Crystal, Symmetry, Case, Theory, Remark, Result
carborundum, P63mc, "Ga_Si at a 90° Si-core Shockley partial on the (0001) basal plane, 4H polytype, Burgers vector 1/3⟨1-100⟩, line along ⟨11-20⟩, glide plane (0001), core structure: glide set, with the single-period reconstruction, one defect per 12.3 Å of line", dielectric-dependent r2SCAN hybrid on r2SCAN geometries, the same calculation in r2SCAN missed its lab check in Si, binding energy to the dislocation in charge state -1 (positive = attractive) 0.45 eV
gallium(III) arsenide, F-43m, "nitrogen on the arsenic site at the undissociated screw dislocation, Burgers vector 1/2⟨110⟩, line along ⟨110⟩, core structure: glide set, reconstructed with a double period, one defect per 16.0 Å of line", HSE06 on r2SCAN geometries, the same calculation in r2SCAN missed its lab check in Si, binding energy to the dislocation in charge state 0 (positive = attractive) 0.57 eV
elemental silicon, Fd-3m, "Pd substituting for Si at the 90° Shockley partial, Burgers vector 1/6⟨112⟩, line along ⟨110⟩, glide plane (111), core structure: glide set, with the double-period reconstruction, one defect per 15.4 Å of line", HSE06 on r2SCAN geometries, the same calculation in r2SCAN missed its lab check, "E_b to the dislocation (E_b > 0 attractive), E_F − E_VBM = 0.09 eV 1.05 eV; E_b to the dislocation (E_b > 0 attractive), E_F − E_VBM = 0.97 eV 1.40 eV"